Within PBEsol on HSE06 geometries, interstitial W in 4H-SiC (space group P63mc) (4H polytype, charge +1, spin 1/2, about C3v symmetry) is found to have an integrated spin density summed over all C sites of 0.33 electrons, an integrated spin density summed over all Si sites of 0.22 electrons and an integrated spin density summed over all W sites of 0.45 electrons.